## B_C + H near the 4H-SiC/SiO2 interface (polar faces), 3.8 Å into the 4H-SiC from its (0001) silicon-face interface with SiO2 (interface 1)
r²SCAN results
remark: one site in one model; one charge is only metastable; the same calculation in HSE06 missed its lab check
ε(0/-1) − E_VBM, 4H-SiC: 2.98 eV